First-principles data

Q: What does r²SCAN give for an O atom (bonded to 2 Ga and 1 Zn; 3.14 Å from the defect) at an O vacancy holding one H (charge -1; as H on metal; the missing O was bonded to 2 Ga and 1 Zn; nearest metals Ga at 1.2 Å, Ga at 1.8 Å, Zn at 2.1 Å, Ga at 3.4 Å and Ga at 3.7 Å) in amorphous gallium zinc oxide with an atomic Ga:Zn ratio of 1:1 (remark: not checked against measurements; a learned potential made the glass; metals trap two of the electrons; without the cell's charged background, about 0.2 eV higher per unit of positive charge; with the core hole its sign may differ)?
A: The initial-state contribution to the O 1s binding energy shift from the average over O atoms in the defect-free film is 0.28 eV and the O 1s binding energy shift without final-state effects, relative to the same atom in the absence of the defect is 0.20 eV.

Task: estimate the r²SCAN result for an O atom (bonded to 1 In, 1 Ga and 2 Zn; 2.99 Å from the defect) at an O vacancy (charge 0; the missing O was bonded to 1 In and 3 Zn; nearest metals In at 1.4 Å, Zn at 1.9 Å, Zn at 2.0 Å, Zn at 2.2 Å and Zn at 3.2 Å) in amorphous phase of In-Ga-Zn-O with 2:1:3 cation stoichiometry (remark: not checked against measurements; a learned potential made the glass; with the core hole its sign may differ).
Answer: initial-state contribution to the O 1s binding energy shift from the average over O atoms in the defect-free film 0.51 eV and O 1s binding energy shift without final-state effects, relative to the same atom in the absence of the defect 0.07 eV

Task: estimate the r²SCAN result for an O atom (bonded to 3 Ga; 3.28 Å from the defect) at an O vacancy (charge +2; the missing O was bonded to 3 Ga; nearest metals Ga at 2.0 Å, Ga at 2.5 Å, Ga at 3.1 Å, Ga at 3.5 Å and Ga at 3.5 Å) in amorphous Ga-Zn oxide (Ga:Zn = 2:1) (remark: not checked against measurements; a learned potential made the glass; without the cell's charged background, about 0.2 eV higher per unit of positive charge; with the core hole its sign may differ).
Answer: initial-state contribution to the O 1s binding energy shift from the average over O atoms in the defect-free film -0.15 eV and O 1s binding energy shift without final-state effects, relative to the same atom in the absence of the defect -0.14 eV

Task: estimate the r²SCAN result for an O atom (bonded to 1 In and 3 Zn; 3.79 Å from the defect) at interstitial H (charge -1; as a hydroxyl; nearest metals Zn at 2.4 Å, In at 2.5 Å, Zn at 2.7 Å, In at 2.8 Å and In at 3.0 Å) in amorphous phase of In-Ga-Zn-O with 4:1:1 cation stoichiometry (remark: not checked against measurements; a learned potential made the glass; it may ionize in a larger cell; metals trap two of the electrons, and in HSE06 such forms are almost never as stable as charge +1; without the cell's charged background, about 0.2 eV higher per unit of positive charge; with the core hole its sign may differ).
Answer: initial-state contribution to the O 1s binding energy shift from the average over O atoms in the defect-free film -0.09 eV and O 1s binding energy shift without final-state effects, relative to the same atom in the absence of the defect 0.02 eV

Q: What does r²SCAN give for an O atom (bonded to 1 In, 1 Ga and 2 Zn; 3.49 Å from the defect) at interstitial H (charge +1; as a hydroxyl; nearest metals Zn at 2.4 Å, Zn at 2.4 Å, Zn at 2.4 Å, Zn at 2.6 Å and In at 2.7 Å) in amorphous phase of In-Ga-Zn-O with 1:1:4 cation stoichiometry (remark: not checked against measurements; a learned potential made the glass; includes a lasting rearrangement of the glass; without the cell's charged background, about 0.2 eV higher per unit of positive charge; with the core hole its sign may differ)?
A: The initial-state contribution to the O 1s binding energy shift from the average over O atoms in the defect-free film is 0.34 eV and the O 1s binding energy shift without final-state effects, relative to the same atom in the absence of the defect is 0.06 eV.

Task: estimate the r²SCAN result for an O atom (bonded to 3 Ga; 3.39 Å from the defect) at interstitial H (charge -1; as a hydroxyl; nearest metals Zn at 2.5 Å, Ga at 2.5 Å, Ga at 2.5 Å, Ga at 2.6 Å and Ga at 2.8 Å) in amorphous gallium zinc oxide with an atomic Ga:Zn ratio of 5:1 (remark: not checked against measurements; a learned potential made the glass; metals trap two of the electrons; includes a lasting rearrangement of the glass; without the cell's charged background, about 0.2 eV higher per unit of positive charge; with the core hole its sign may differ).
Answer: initial-state contribution to the O 1s binding energy shift from the average over O atoms in the defect-free film -0.04 eV and O 1s binding energy shift without final-state effects, relative to the same atom in the absence of the defect -0.08 eV

Q: What does r²SCAN give for an O atom (of a hydroxyl; neighbours Ga at 1.97 Å (which has 4 O), In at 2.21 Å (6 O), In at 2.42 Å (6 O); H at 0.995 Å; 1.0 Å from the defect) at interstitial H (charge +1; as a hydroxyl; nearest metals Ga at 2.3 Å, In at 2.6 Å, In at 2.6 Å, Ga at 2.7 Å and Ga at 2.7 Å) in amorphous In-Ga oxide (In:Ga = 1:2) (remark: not checked against measurements; a learned potential made the glass; without the cell's charged background, about 0.2 eV higher per unit of positive charge; with the core hole its sign may differ)?
A: The initial-state contribution to the O 1s binding energy shift from the average over O atoms in the defect-free film is 0.94 eV and the O 1s binding energy shift without final-state effects, relative to the same atom in the absence of the defect is 1.24 eV.

Task: estimate the r²SCAN result for an O atom (bonded to 3 In and 1 Ga; 3.69 Å from the defect) at interstitial H (charge +1; as a hydroxyl; nearest metals Ga at 2.4 Å, In at 2.6 Å, In at 2.7 Å, In at 3.4 Å and In at 3.6 Å) in amorphous indium gallium oxide with an atomic In:Ga ratio of 3:1 (remark: not checked against measurements; a learned potential made the glass; without the cell's charged background, about 0.2 eV higher per unit of positive charge; with the core hole its sign may differ).
Answer: initial-state contribution to the O 1s binding energy shift from the average over O atoms in the defect-free film 0.03 eV and O 1s binding energy shift without final-state effects, relative to the same atom in the absence of the defect 0.03 eV

Q: What does r²SCAN give for an O atom (bonded to 1 Ga and 2 Zn; 3.39 Å from the defect) at an O vacancy (charge 0; the missing O was bonded to 3 Ga; nearest metals Ga at 1.6 Å, Ga at 2.5 Å, Zn at 2.6 Å, Ga at 2.6 Å and Ga at 3.3 Å) in amorphous phase of In-Ga-Zn-O with 1:3:2 cation stoichiometry (remark: not checked against measurements; a learned potential made the glass; with the core hole its sign may differ)?
A: The initial-state contribution to the O 1s binding energy shift from the average over O atoms in the defect-free film is -0.30 eV and the O 1s binding energy shift without final-state effects, relative to the same atom in the absence of the defect is -0.04 eV.

Q: What does r²SCAN give for an O atom (bonded to 3 In and 1 Ga; 2.86 Å from the defect) at an O vacancy holding two H (charge 0; as two H on metals; the missing O was bonded to 2 In and 1 Ga; nearest metals Ga at 1.7 Å, In at 2.2 Å, In at 2.2 Å, In at 3.6 Å and Ga at 3.7 Å) in amorphous indium gallium oxide with an atomic In:Ga ratio of 1:1 (remark: not checked against measurements; a learned potential made the glass; with the core hole its sign may differ)?
A: The initial-state contribution to the O 1s binding energy shift from the average over O atoms in the defect-free film is 0.61 eV and the O 1s binding energy shift without final-state effects, relative to the same atom in the absence of the defect is -0.01 eV.

Q: What does r²SCAN give for an O atom (bonded to 1 Ga and 3 Zn; 2.97 Å from the defect) at an O vacancy holding one H (charge +1; as H on metal; the missing O was bonded to 1 Ga and 3 Zn; nearest metals Zn at 1.8 Å, Zn at 1.9 Å, Zn at 2.8 Å, Ga at 3.0 Å and Zn at 3.2 Å) in amorphous Ga-Zn oxide (Ga:Zn = 1:2) (remark: not checked against measurements; a learned potential made the glass; includes a lasting rearrangement of the glass; without the cell's charged background, about 0.2 eV higher per unit of positive charge; with the core hole its sign may differ)?
A: The initial-state contribution to the O 1s binding energy shift from the average over O atoms in the defect-free film is 0.15 eV and the O 1s binding energy shift without final-state effects, relative to the same atom in the absence of the defect is -0.03 eV.

Task: estimate the r²SCAN result for an O atom (bonded to 2 In and 2 Zn; 3.44 Å from the defect) at an O vacancy (charge 0; the missing O was bonded to 4 Zn; nearest metals Zn at 1.4 Å, Zn at 1.6 Å, Zn at 1.7 Å, Zn at 2.3 Å and Zn at 3.1 Å) in amorphous indium zinc oxide with an atomic In:Zn ratio of 1:2 (remark: not checked against measurements; a learned potential made the glass; with the core hole its sign may differ).
Answer: initial-state contribution to the O 1s binding energy shift from the average over O atoms in the defect-free film -0.11 eV and O 1s binding energy shift without final-state effects, relative to the same atom in the absence of the defect -0.08 eV

Task: estimate the r²SCAN result for an O atom (bonded to 4 In; 3.71 Å from the defect) at interstitial H (charge +1; as a hydroxyl; nearest metals In at 2.7 Å, In at 2.7 Å, In at 2.9 Å, Zn at 3.1 Å and In at 3.1 Å) in amorphous phase of In-Ga-Zn-O with 10:1:1 cation stoichiometry (remark: not checked against measurements; a learned potential made the glass; without the cell's charged background, about 0.2 eV higher per unit of positive charge; with the core hole its sign may differ).
Answer: initial-state contribution to the O 1s binding energy shift from the average over O atoms in the defect-free film 0.19 eV and O 1s binding energy shift without final-state effects, relative to the same atom in the absence of the defect 0.01 eV

Q: What does r²SCAN give for an O atom (bonded to 1 In and 2 Ga; to 1 In and 3 Ga without the defect; 2.90 Å from the defect) at an O vacancy (charge +2; the missing O was bonded to 2 In and 1 Ga; nearest metals In at 2.1 Å, In at 2.4 Å, Ga at 2.8 Å, Ga at 3.1 Å and Zn at 3.3 Å) in amorphous In-Ga-Zn oxide (In:Ga:Zn = 2:3:1) (remark: not checked against measurements; a learned potential made the glass; includes a lasting rearrangement of the glass; without the cell's charged background, about 0.2 eV higher per unit of positive charge; with the core hole its sign may differ)?
A: The initial-state contribution to the O 1s binding energy shift from the average over O atoms in the defect-free film is 0.17 eV and the O 1s binding energy shift without final-state effects, relative to the same atom in the absence of the defect is -0.13 eV.

Q: What does r²SCAN give for an O atom (bonded to 2 In and 1 Zn; 3.04 Å from the defect) at interstitial H (charge -1; as a hydroxyl; nearest metals Zn at 2.4 Å, Zn at 2.5 Å, In at 2.7 Å, In at 3.0 Å and Zn at 3.1 Å) in amorphous In-Ga-Zn oxide (In:Ga:Zn = 5:1:3) (remark: not checked against measurements; a learned potential made the glass; it may ionize in a larger cell; metals trap two of the electrons, and in HSE06 such forms are almost never as stable as charge +1; without the cell's charged background, about 0.2 eV higher per unit of positive charge; with the core hole its sign may differ)?
A: The initial-state contribution to the O 1s binding energy shift from the average over O atoms in the defect-free film is -0.26 eV and the O 1s binding energy shift without final-state effects, relative to the same atom in the absence of the defect is 0.22 eV.

Task: estimate the r²SCAN result for an O atom (bonded to 3 Ga; 2.96 Å from the defect) at interstitial H (charge -1; as a hydroxyl; nearest metals Ga at 2.6 Å, In at 2.7 Å, Ga at 2.8 Å, Ga at 3.1 Å and Ga at 3.2 Å) in amorphous indium gallium oxide with an atomic In:Ga ratio of 1:5 (remark: not checked against measurements; a learned potential made the glass; metals trap two of the electrons, and in HSE06 such forms are almost never as stable as charge +1; includes a lasting rearrangement of the glass; without the cell's charged background, about 0.2 eV higher per unit of positive charge; with the core hole its sign may differ).
Answer: initial-state contribution to the O 1s binding energy shift from the average over O atoms in the defect-free film -0.17 eV and O 1s binding energy shift without final-state effects, relative to the same atom in the absence of the defect -0.35 eV